When a neutral La-on-Nb antisite defect in tetragonal La-Nb-Al compound LaNb2Al4 (I4/mmm) (supercell size: 28 atoms, reference: pure elements) is calculated with DFT-HSE06 (remark: doubtful: it includes the strain energy of another functional's geometry), the formation energy is 1.21 eV. When a neutral Y vacancy in tetragonal Y4ZrN5 (yttrium zirconium nitride) (I4/m) (supercell size: 30 atoms, reference: pure elements) is calculated with DFT-HSE06 (remark: doubtful: it includes the strain energy of another functional's geometry), the formation energy is 4.61 eV. When the (101) surface of Ti2Cr (I4/mmm) (11.6 Å film) is calculated with DFT-r2SCAN, the density of states within about 0.2 eV of the Fermi level is 1.492 states/eV per atom. We ran DFT-r2SCAN on a neutral Pd vacancy (3-fold site) in triclinic Pd5S2 (palladium sulfide) (P-1) (28 atoms/cell) and found that its mean outward shift of the defect site's first shell of neighbours is 0.006 Å and its largest shift of a host atom is 0.126 Å.